| formula | case | method | remark | length of the new Si-S bond in the product [Å] |
|---|---|---|---|---|
| OH- and H-passivated Si(100)-(2×1) with one of each on every dimer and the OH groups lined up on a single side of the row | reaction OH* + BuSH → SBu* + H2O (BuSH = butanethiol), 1.18 nm² cell | r2SCAN+rVV10 | - | 2.17 |
| amorphous Si3N4 with 4.3 NH2 and 4.3 NH per 100 Å² of surface | reaction NH2* + BuSH → SBu* + NH3 (BuSH = butanethiol), 1.16 nm² cell | r2SCAN+rVV10 | its edge-sharing tetrahedra may be unusually reactive; one patch of a glass that a learned potential made; the slab has a lower form | 2.16 |